## Al3InN4 (aluminum indium nitride) (Amm2)
r2SCAN+D3(BJ) results
energy relative to the composition-weighted average of AlN and InN in their P42/mnm forms: 79.47 meV atom⁻¹

## Ca2Cu3Zn intermetallic (P6_3/mmc), (10-10) surface plane, d_slab = 9.2 Å
r2SCAN+rVV10 results
electron work function: 2.7 eV

## EuPd3 intermetallic, (111) surface slab, thickness: approx. 7 Å
r2SCAN results
average DOS within approximately ±0.2 eV of the Fermi level: 1.856 states/eV per atom
spin polarization P close to the Fermi level: 73.58 %
maximum local spin moment: 6.716 Bohr magnetons

## Tl4InI5 (thallium indium iodide), (010) surface slab, thickness: approx. 10 Å
LDA results
E_vac − E_CBM: 3.3 eV

## Co2Ag2Cu intermetallic, (001) surface slab, ca. 11 Å thick, in the ordered crystal's own setting, outermost Ag sites occupied by Ru
r2SCAN results
average DOS within approximately ±0.2 eV of the Fermi level: 0.764 states/eV per atom
spin polarization P close to the Fermi level: -48.12 %
maximum local spin moment: 1.973 Bohr magnetons

## Mg5Zn2In (Fmmm), neutral Zn-on-In antisite, 32-atom cell, from the pure elements
HSE06 results
remark: doubtful: it includes the strain energy of another functional's geometry
ΔEf: 0.1 eV

## PdNiCu intermetallic (I4mm), (110) surface plane, d_slab = 3.7 Å
vdW-DF-cx results
electron work function: 4.9 eV

## Nb3Se4 (niobium selenide) (P6_3/m), phosphorus atom occupying a selenium lattice site (6-fold site), 1 out of 24
r2SCAN results
average DOS within approximately ±0.4 eV of the Fermi level: 0.424 states/eV per atom